DFT results

r2SCAN + T-matrix and Boltzmann transport run on cubic C (carbon) (Fd-3m, no. 227), substitutional cerium dopant (CeC), 1 × 10²⁰ neutral defects per cubic centimeter (remark: this method missed its lab check) finished: κ_L reduction at room temperature = 84 %, additional thermal resistivity at room temperature = 2.2 m K/kW
r2SCAN on r2SCAN+rVV10 geometries run on hydroxylated (0001) surface of wurtzite ZnO with 5.6 bridging OH groups per nm², surface Zn atom (bonded to 3 O, and to N of the adsorbate; 1.1 Å below the adsorbate-free surface's top heavy atom) beside the adsorbed product of the step O-H* + Zr(NMe2)4 → O-Zr(NMe2)3* + HNMe2, adsorbed at a surface density of 0.92 × 10¹⁴ per cm² (remark: the slab has an unscreened polarization field; the product may have lower forms) finished: ground-state Bader charge of Zn = 1.24 e, Bader atomic charge q(Zn) in the core-hole final state, hole charge counted = 1.81 e
r2SCAN ΔSCF on HSE06 geometries run on SiO2 on unstrained Si0.5Ge0.5(001), Ge atom (bonded to 3 Si at 2.38 to 2.39 Å and 1 Ge at 2.45 Å; 2.5 Å into the Si0.5Ge0.5 from the interface) in a stack (remark: atoms' shifts narrowly missed their lab check; one small model of the interface; the alloy is an ordered stand-in) finished: core-level shift (CLS) of Ge 2p from its mean binding energy at interior sites of the Si0.5Ge0.5 = -0.16 eV
rev-vdW-DF2//r2SCAN+rVV10 run on bare W(110), tetrakis(tert-butoxo)hafnium adsorbed on a full inhibitor layer of trimethoxy(propyl)silane (bound by Si(nPr)(OMe)3 → SiC5H13O2* + CH2O* + ½ H2; 2.0 per nm²), 1.48 nm² cell (remark: not checked against measurements) finished: molecular adsorption energy (negative if bound) = -0.90 eV
unimolecular rate theory on ωB97M(2)//PBE0-D3(BJ) run on gaseous MoOF4, 10 Pa in 100 Pa N2 (remark: the same calculation in ωB97M-V missed its lab check on main-group rates) finished: log10 of the upper-bound overall first-order rate of one-step unimolecular decomposition in s⁻¹ at 100 °C = -41.3, log10 of the upper-bound overall first-order rate of one-step unimolecular decomposition in s⁻¹ at 200 °C = -28.7, log10 of the upper-bound overall first-order rate of one-step unimolecular decomposition in s⁻¹ at 300 °C = -20.7, log10 of the upper-bound overall first-order rate of one-step unimolecular decomposition in s⁻¹ at 400 °C = -15.2
ωB97M-V//ωB97X-D3(BJ) run on gas-phase reaction SO2F2⁻ → SOF2 + O⁻ (remark: not checked against measurements) finished: energy change on dissociation at 0 K = 3.86 eV
LAK ΔSCF on r2SCAN geometries run on a-InGaZnO (In:Ga:Zn = 3:1:1), metal with a share of the trapped electrons at an O vacancy holding one H (charge -1; with two electrons trapped on metals) (remark: not checked against measurements; a learned potential made the glass; without the cell's charged background, about 0.2 eV higher per unit of positive charge; most sites may ionize in a larger cell; some sites include a lasting rearrangement of the glass; most sites are probably less stable than at charge +1) finished: average Ga 2p chemical shift at 5 gallium sites from the mean gallium binding energy in the defect-free film = -0.46 eV, lowest Ga 2p chemical shift from the mean gallium binding energy in the defect-free film (5 sites where the atom is gallium) = -0.92 eV, Ga 2p chemical shift with respect to the average Ga 2p binding energy in the defect-free film, highest of 5 sites where that atom is gallium = -0.02 eV, average In 3d chemical shift at 10 indium sites from the mean indium binding energy in the defect-free film = -0.49 eV, lowest In 3d chemical shift from the mean indium binding energy in the defect-free film (10 sites where the atom is indium) = -0.98 eV, In 3d chemical shift with respect to the average In 3d binding energy in the defect-free film, highest of 10 sites where that atom is indium = -0.12 eV
r2SCAN on HSE06 geometries run on sinoite (disilicon dinitride oxide), vacancy–carbon defect pair (VN–CN), charge -1, spin 1/2, about C1 symmetry, nucleus: N with 3 Si at 1.70 to 1.77 Å, 4.47 Å from the atom with the most spin finished: ¹⁴N quadrupole coupling constant e²qQ/h = -2.02 MHz, net unpaired spin inside the atomic Voronoi polyhedron = 0.059 electrons
ωB97M-V//ωB97X-D3(BJ) run on gaseous BeBr⁻, anion of: beryllium monobromide finished: ground-state 2S + 1 value = 1
r2SCAN-D4//ωB97X-D3(BJ) run on gas-phase reaction C6H5NH2 + SiH(OSiH3)3 → H2 + Si(OSiH3)3(NHC6H5), second reactant: a molecular model of a hydride; surface modeled: silica (remark: not checked against measurements) finished: activation enthalpy at 298 K relative to the separated reactants on the singlet surface = 134.8 kJ mol⁻¹
r2SCAN+rVV10 run on Cl on N's site in free-standing monolayer ZrNCl (β) finished: ground-state charge for electron chemical potential at midgap = 2 e
CCSD(T)//ωB97X-D3(BJ) run on gas-phase electron-impact dissociative ionization PO2F + e⁻ → F⁺ + PO2 + 2e⁻ (remark: not checked against measurements) finished: 0 K thermochemical limit for the reaction = 22.47 eV
RPBE//rev-vdW-DF2 run on CH adsorbate on Ru(10-11) (remark: the same calculation in rev-vdW-DF2 missed its lab check) finished: ΔE_form (ref. CH4(g) and H2(g)) = 0.40 eV
harmonic transition-state theory on optB88-vdW//rev-vdW-DF2 run on reaction dmap* → CH3N(CH3)CH2C(CH3)O* + H* on Ni-terminated δ-Ni2Si(100) (axes b < a < c), dmap: 1-dimethylamino-2-propoxide (remark: the same calculation in rev-vdW-DF2 missed its lab check on barriers) finished: base-10 logarithm of the forward reaction rate constant in s⁻¹ at 200 °C = 2.2, base-10 logarithm of the forward reaction rate constant in s⁻¹ at 300 °C = 4.1, base-10 logarithm of the forward reaction rate constant in s⁻¹ at 400 °C = 5.5, log10 of the reverse rate constant in s⁻¹ at 300 °C, per site at unit coverages = 7.6
RPBE on r2SCAN+rVV10 geometries run on polar Pca2_1 Hf0.5Zr0.5O2(001) slab between the (110) faces of two tungsten electrodes shorted together, 8-cation-layer ordered-alloy film, bcc-W electrodes strained to the film lattice, monodomain, sharp interfaces, P relative to cubic fluorite, top interface with 1/2 extra F per terminal cation (remark: not checked against measurements) finished: change in mean electron barrier of both interfaces on polarization reversal (P_up − P_down) = 0.15 eV, E_up − E_down per unit area = -0.06 J/m2
LAK on r2SCAN geometries run on a-InGaZnO (In:Ga:Zn = 1:3:6), O atom (bonded to 1 Ga and 2 Zn; 2.80 Å from the defect) at an O vacancy holding two H (charge 0; as two H on metals; the missing O was bonded to 1 Ga and 3 Zn; nearest metals Ga at 1.9 Å, Zn at 2.0 Å, Zn at 2.0 Å, Zn at 2.3 Å and Ga at 3.4 Å) (remark: such values missed their lab check; a learned potential made the glass; the sign means little, as η is near 1) finished: oxygen-17 quadrupolar coupling C_Q = 4.03 MHz
DD-PBE0 run on amorphous gallium zinc oxide (1:1 Ga:Zn) with one O replaced by F, O site with d(O–Ga) = 1.79 Å and d(O–Zn) = 1.90, 1.95 Å in the defect-free cell (remark: a learned potential made the glass; not checked against measurements; one site in one model; includes a lasting rearrangement of the glass) finished: (+/-) level's depth below the conduction band minimum = 0.17 eV
r2SCAN+rVV10 run on intact Ga–O bond near the amorphous HfO2/amorphous InGaZnO4 interface, 1.4 Å into the amorphous InGaZnO4 from interface 1, total charge 0, reaction: among the atoms of Ga-O + HF, a step that breaks Ga-O, In-O, In-O, In-O, In-F, In-O, In-O, Zn-O, Zn-O, O-Hf, O-Hf and Hf-O and forms Ga-F, Ga-O, Ga-O, Ga-O, In-O, In-O, In-O, In-O, Zn-O, O-Hf, Hf-O, Hf-O and Hf-H (remark: one path at one site in one model; a more direct path may be much lower; may include a change elsewhere in the stack; not checked against measurements) finished: E_a,fwd = 1.33 eV, activation energy of the reverse reaction = 0.18 eV
r2SCAN+rVV10 run on ZnEt2 adsorbed on fluorinated α-Al2O3(0001), with 15.3 bridging F per nm², coverage 0.73 per nm², intact finished: Bader net charge on the adsorbed molecule or its fragments = 0.03 e, adsorption-induced change in vacuum level, ΔE_vac = 0.02 eV
PBEsol on rescaled r2SCAN geometries run on tetragonal NbP (niobium phosphide) (I4_1md, no. 109), freestanding (100) thin film (t = 0.5 nm), [001] transport, 3 ML slab, 300 K (remark: not checked against measurements; functionals differ widely on its moments) finished: ballistic conductance per unit width G/W = 1.43 G₀/nm, ballistic conductance per unit cross-sectional area = 0.222 ×10¹⁵ S/m², ballistic conductance per unit area normalised by its bulk value = 8.27, conductivity relative to bulk at the same constant relaxation time = 3.65, majority-spin ballistic conductance fraction G_maj/(G_maj + G_min) = 59 %
ωB97X-D3(BJ) run on gaseous Ir(MeCp) finished: electric dipole magnitude = 0.50 D
RPBE//r2SCAN+rVV10 run on adatom on Cu(111), reaction Cu* + 2 HCl(g) + N2H4(g) → CuCl2(N2H4)(g) + H2(g) at the added Cu atom (originally bonded to 3 Cu), 1.37 nm² surface cell (remark: not checked against measurements) finished: total reaction energy per atom removed = -0.71 eV
optB88-vdW//rev-vdW-DF2 run on CCO(a) → C2(a) + O(a) on the Mo(321) facet (remark: not checked against measurements) finished: energy change of the surface reaction, each species adsorbed on its own = -1.64 eV
transition-state theory on PBE0-D3(BJ) run on the gas-phase reaction Hf(NMe2)4 + H2O → Hf(NMe2)3(OH) + HNMe2 (remark: not checked against measurements; the reactants first form a complex; the barrier from the reactants' complex may be much higher) finished: log10(k′/s⁻¹), with k′ the pseudo-first-order rate constant at 100 Pa co-reactant and 200 °C = 4.6, log10(k′/s⁻¹), with k′ the pseudo-first-order rate constant at 100 Pa co-reactant and 300 °C = 4.2, log10(k′/s⁻¹), with k′ the pseudo-first-order rate constant at 100 Pa co-reactant and 400 °C = 3.9
LC-ωPBE-D3(BJ)/SMD//B3LYP-D4 with no outer waters run on aqueous conversion of [Hg(NH3)(H2O)5]²⁺ (distorted octahedral, singlet) to [Hg(NH3)(H2O)]²⁺ (linear, singlet), atom balance closed with H2O(liq) (remark: not checked against measurements) finished: standard free energy change ΔG° at 25 °C = -2.4 kJ mol⁻¹
r²SCAN run on monoclinic HfZrO4 (HZO) (Pc, no. 7), carbon–aluminum defect pair (CO–AlHf), polar o-phase, (001) planes stacked Hf/Zr/Hf/Zr, q = +3, O site with 2 × d(Hf–O) of 2.04–2.13 Å and 1 × d(Zr–O) of 2.17 Å (remark: such values missed their lab check) finished: initial-state shift in O 1s core-electron binding energy (ΔCEBE) from its perfect-crystal value, for a single atom 1.9 Å from the defect center = 2.76 eV, initial-state shift in O 1s core-electron binding energy (ΔCEBE) from its perfect-crystal value, for a single atom 2.0 Å from the defect center = 2.23 eV, initial-state shift in O 1s core-electron binding energy (ΔCEBE) from its perfect-crystal value, for a single atom 2.3 Å from the defect center = 0.38 eV, initial-state shift in O 1s core-electron binding energy (ΔCEBE) from its perfect-crystal value, for a single atom 2.4 Å from the defect center = 0.23 eV, initial-state shift in O 1s core-electron binding energy (ΔCEBE) from its perfect-crystal value, for a single atom 2.5 Å from the defect center = 0.33 eV, initial-state shift in O 1s core-electron binding energy (ΔCEBE) from its perfect-crystal value, for a single atom 2.6 Å from the defect center = 0.50 eV
B2GP-PLYP-D3(BJ)//ωB97X-D3(BJ) run on reaction BF3(OH2)(g) + e⁻ → BF3⁺(g) + H2O(g) + 2e⁻ (remark: not checked against measurements) finished: 0 K thermochemical limit for the reaction = 15.73 eV
ωB97X-D3(BJ) run on insertion reaction SiH2Cl2 + SiCl2 → SiH2ClSiCl3 in the gas phase finished: bond length r(Si–Cl) (reactant 1, reacting bond) = 2.04 Å, Mayer bond index for the Si-Cl bond that reacts in the first reactant = 1.18, q_Hirshfeld(Si) in the first reactant = 0.35 e
HSE06 on r2SCAN+rVV10 geometries run on antipolar orthorhombic (Pbca) Hf0.5Zr0.5O2 with Ti on 6.25% of the cation sites, clamped to the polar phase's (001) plane at -2% biaxial strain, in its own lowest orientation, one quasi-random Hf15Zr15Ti2O64 cell (remark: not checked against measurements) finished: ΔE_HOMO relative to the polar Pca2_1 film, aligned at the anions = -0.14 eV, E_CBM − E_CBM(polar Pca21 film), aligned at the anions = -0.22 eV
transition-state theory on rev-vdW-DF2//r2SCAN+rVV10 run on Si(001)-(2×1) with no spectator adsorbates around the reaction site, reaction SnH2* → Sn* + H2(g) (elimination from an adsorbed fragment; the group's H leaves with one of its own H atoms) bridging neighbouring atoms of two dimers in one row (Si and Si), 2.36 nm² surface cell (remark: not checked against measurements; a state with two lone dangling bonds may have a lower, spin-polarized form) finished: lg(k/s⁻¹) at 400 °C = 4.5, lg(k/s⁻¹) at 600 °C = 6.6, lg(k/s⁻¹) at 800 °C = 8.0, lg(k/s⁻¹) at 1000 °C = 8.9
ωB97M-V/C-PCM//B3LYP-D4 run on Si-Ge scission by HO2⁻(aq) (no O-O scission in the anion, SiGe modeled as the cluster Si(GeH3)(OH)2-GeH3), 3 extra explicit H2O, [etchant] = 1 M, associative pathway (remark: this method missed its lab check; ωB97M-V's barriers for Ge and SiGe are far above those from measured etch rates) finished: free energy of activation ΔG_act (25 °C, max. rise from reactants or any prior minimum) = 32.0 kJ mol⁻¹, log10 of the Eyring rate constant per bond (s⁻¹) at 25 °C and 1 M etchant = 7.2
LAK on r2SCAN geometries run on a-Ga-Zn-O (cation ratio Ga:Zn = 1:5), Zn atom (neighbours O at 1.88, 1.92, 1.99 and 2.20 Å; nearest metal Zn at 2.62 Å; 4.67 Å from the defect) at an O vacancy (charge +1; the missing O was bonded to 5 Zn; nearest metals Zn at 2.2 Å, Zn at 2.2 Å, Zn at 2.3 Å, Zn at 2.4 Å and Zn at 2.7 Å) (remark: not checked against measurements; a learned potential made the glass; it may ionize in a larger cell; the isotropic part lacks core polarization; this form is never the stable one in HSE06) finished: isotropic ⁶⁷Zn hyperfine coupling constant = 12.3 MHz, principal ⁶⁷Zn HFCC (smallest in magnitude) = 11.3 MHz, intermediate-magnitude principal value of the ⁶⁷Zn hyperfine tensor = 11.7 MHz, largest-magnitude principal value of the ⁶⁷Zn hyperfine tensor = 13.9 MHz